{"formula": "CaMgSi2O6", "sg": "C2/c", "case": "Al substitutional on Mg", "xc": "HSE", "transition level ε(1+/1-) measured from the VBM [eV]": 5.44, "transition level ε(1+/1-) measured down from the CBM [eV]": 1.07}
{"formula": "Hf2TiIr2In3", "sg": "Amm2", "case": "(031) surface, a half layer of In termination above In", "xc": "r²SCAN", "work function [eV]": 4.1}
{"formula": "Ru0.5Fe0.5Al6", "sg": "Cmcm", "case": "random solid solution", "xc": "r²SCAN", "mixing enthalpy ΔH_mix [meV atom⁻¹]": 1.9, "mixing enthalpy interaction parameter [eV per shared site]": 0.054, "density [g/cm³]": 3.78, "relative excess volume V^E/V_Vegard [%]": 0.1}
{"formula": "HfSiO4", "sg": "I41/amd", "case": "pair made of a vacancy on the Hf sublattice and a Ti substitutional on Hf", "xc": "HSE", "remark": "Ti_Hf–v_Hf(-4) may not be converged", "metastable transition level ε(3-/4-) measured from the VBM [eV]": 1.84, "metastable transition level ε(3-/4-) measured down from the CBM [eV]": 5.40}